Computed values

- gamma-Si3N4, pressure: 1.5 GPa: PW91 (remark: doubtful: it includes the strain energy of another functional's geometry) relative enthalpy ΔH vs. the P31c polymorph 71.52 meV per atom